Calculated properties

1. MgNb2Ni9 (P4/mmm): DFT-r2SCAN reflectance (450 nm) 65 %, reflectance (550 nm) 64 %, reflectance (633 nm) 65 %, reflectance (650 nm) 65 %
2. CsCl-type RhSm: DFT-r2SCAN reflectance (450 nm) 40 %, reflectance (550 nm) 42 %, reflectance (633 nm) 51 %, reflectance (650 nm) 52 %